Simulation summary

Compound; System; Method; Remark; Ionisation energy (mean of both faces) [eV]; Electron affinity (mean of both faces) [eV]; Calculated band gap (counting any surface states) [eV]
unsupported 4-cation-layer HfO2 (001) slab cleaved from the monoclinic P21/c phase; bare; HSE06 on r2SCAN+rVV10 geometries; "not checked against measurements; the k-mesh can miss a band edge"; 8.12; 2.85; 5.3